Simulation summary

Crystal & Space group & System & Method & Remark & Result & experiment \\
\hline
Zn3S2Se & I-4m2 & -1.5% biaxial strain in the (100) plane & Stillinger-Weber (force field) & - & volume 21 Å3/atom & - \\
cubic BiRb₂Cs & Fm3̄m, No. 225 & - & HSE12s & - & calculated band-gap energy 0.7 eV & - \\
FeSi & Pm-3m & +1% biaxial strain in the (111) plane & HSE06 & - & calculated band-gap energy 0.0 eV & unstrained FeSi (P213): band gap = 0.04 eV (approximate value, correlation-induced gap) \\
In5PAs4 & I-4 & - & PBEsol & - & polycrystalline shear modulus in the Voigt-Reuss-Hill approximation 27.27 GPa; isotropic Young's modulus in the Voigt–Reuss–Hill (VRH) scheme 70.68 GPa; elastic modulus C11 88.11 GPa; elastic modulus C12 39.12 GPa; elastic modulus C13 45.84 GPa; elastic modulus C33 81.48 GPa & - \\
orthorhombic Al₂Ti & Cmmm, No. 65 & -1% biaxial strain in the (100) plane & HSE03 & - & density of states within about 0.2 eV of the Fermi energy 0.318 states/eV per atom; energy difference ΔE with respect to the unstrained lattice 2.420 meV/atom; avg. in-plane stress (+ = tension) -2.517 GPa & - \\
tetragonal NiMoZrHf & P4mm, No. 99 & - & r2SCAN & - & volume 17 Å3/atom & - \\
BaCaS4 & P2/c & - & r2SCAN & - & volume 27 Å3/atom & - \\
IrCd2 & Fm-3m & - & HISS+SOC & - & density of states within about 0.2 eV of the Fermi energy 0.348 states/eV per atom; mean carrier speed at the Fermi energy 6.533 10⁵ m/s & - \\
tetragonal ZnLiCsTe₂ & I4̄m2, No. 119 & - & HSE06 & - & average electron effective mass 0.20 mₑ & - \\
monoclinic ScK₂SbTe₃S & Pm, No. 6 & -2.4% uniaxial strain along [001] & MACE-MPA-0 (machine-learned potential) & - & energy difference ΔE with respect to the unstrained lattice 2.389 meV/atom; uniaxial stress (tension positive) -0.967 GPa & - \\
trigonal Ag₂ScYGe₂ & P3m1, No. 156 & - & HSE06 & - & ΔE_f -0.6 eV per atom & - \\
trigonal PtHf₂Se₆ & P3̄m1, No. 164 & on the lattice of Hf2PtS6 & MS0 & - & density of states within about 0.2 eV of the Fermi energy 0.114 states/eV per atom & - \\
Cd6S5Se & Pmm2 & - & PBEsol & doubtful & mean clamped-ion dielectric constant 6.703; mean κ_lat (T = 300 K) 8.770 W/(m K); mean κ_lat of the monoisotopic crystal at T = 300 K 9.006 W/(m K); static refractive index n(0) averaged over directions 2.589 & - \\
monoclinic Rh₆Os₃Nb₂Ta & C2/m, No. 12 & - & PET-OMAD-S (machine-learned potential) & - & ΔE_f -0.4 eV per atom & - \\
orthorhombic PdHf & Pmma, No. 51 & - & PBEsol & - & density of states within about 0.2 eV of the Fermi energy 0.981 states/eV per atom; mean carrier speed at the Fermi energy 3.974 10⁵ m/s; Drude plasma energy ħω_p averaged over directions 5.419 eV; product of resistivity and electron mean free path, averaged over directions 7.888 10⁻¹⁶ Ω m² & - \\
V2Mo2SSe7 & P3m1 & - & r2SCAN+rVV10 & - & density of states within about 0.4 eV of the Fermi energy 0.144 states/eV per atom; degree of spin polarisation around E_F -27.70 %; max. atomic spin moment m_s 1.086 μB & - \\